First-principles data

a H monomer on Al(111) was studied in r2SCAN+rVV10, where its distance to the closest Al atom at the energetically most favorable site equals 1.91 angstrom, its height above the topmost atom of the clean surface at the most stable adsorption site equals 0.89 angstrom and its Hirshfeld spin moment (absolute value) of the adsorbed atom at its global-minimum adsorption site equals 0.00 μB.